Crystal, Symmetry, Method, Result
Ca2Y3S6, C2/m, r2SCAN, absorption of a small sphere in water (400 to 700 nm) 1.2 μm²/μm³; absorption of a small sphere in water (700 to 1350 nm) 16 μm²/μm³
CoIr2Nb, Cmcm, r2SCAN, volume 14.1 Å³ per atom
CuRaS3, P2_1, r2SCAN+rVV10, resistivity times mean free path along worst axis 83.9 ×10⁻¹⁶ Ω m²
AuBaS3Y, Cmcm, r2SCAN, energy above hull 72 meV/atom; cohesive energy 4.91 eV/atom; density 5.92 g/cm³; formation energy with spin-orbit coupling -1.836 eV/atom
Ac2CdO8Os, P-1, r2SCAN, nearest neighbours (Os–O) 1.84 Å; nearest neighbours (Cd–O) 2.05 Å; nearest neighbours (Ac–O) 2.49 Å
Ca2PdPt3Si4, P-4m2, r2SCAN, shear modulus 42.4 GPa; Young's modulus 115 GPa; Poisson ratio 0.36; density 8.45 g/cm³; hydrostatic bulk modulus 134 GPa; universal anisotropy index 1.1
BiNd2, I4/mmm, r2SCAN+rVV10, mean interband ε2 from 800 to 2500 nm 22
As2BaInK, C2/m, r2SCAN+rVV10, mean Bader charge (K) 0.75 e; mean Bader charge (Ba) 1.30 e; mean Bader charge (In) 0.66 e; mean Bader charge (As) -1.35 e